HoThAsSe [R3m]
functional: r2SCAN
remark: 4f moments left out
magnetic moment: 0.0 μB per atom

Cr3VO6 [R3]
functional: PBE
magnetic moment: 0.1 μB per atom

Sc5Ni4Cd [P4/mmm]
functional: r2SCAN
magnetic moment: 0.0 μB per atom

CeNiPt4 [P-6m2]
functional: r2SCAN
magnetic moment: 0.0 μB per atom

TlAsF6 [R-3]
functional: r2SCAN
magnetic moment: 0.0 μB per atom

Ti2Ru [I4/mmm]
functional: PBEsol
magnetic moment: 0.0 μB per atom

Rb2KMgCl5 [P4/mmm]
functional: r2SCAN+rVV10
magnetic moment: 0.0 μB per atom

W2Re2C3 [R-3m]
functional: r2SCAN
magnetic moment: 0.0 μB per atom

layered perovskite Na2Eu2Ti3O10
functional: r2SCAN
magnetic moment: 0.7 μB per atom

Cs2KAlAs2 [Immm]
functional: r2SCAN+rVV10
magnetic moment: 0.0 μB per atom

CsCu3CdF12 [P213]
functional: r2SCAN
magnetic moment: 0.0 μB per atom

YPt2Ge2 [P4/nmm]
functional: r2SCAN
magnetic moment: 0.0 μB per atom